Simulation summary

[r2SCAN+rVV10//rev-vdW-DF2] reaction Mo(CH2CHCH2)Cp(CO)2* + O* → Mo(CH2CHCH2)Cp(CO)* + CO2* on Mo(111) (remark: the same calculation in rev-vdW-DF2 missed its lab check; the barrier may be far too high, as the path may not begin at the reactant's lowest pose; only an estimate, as no saddle converged): activation barrier from the separately adsorbed reactants = 2.06 eV
[RPBE//rev-vdW-DF2] CHCHCH* + O* → CHCHC* + OH* on Rh(100): activation barrier from the separately adsorbed reactants = 0.80 eV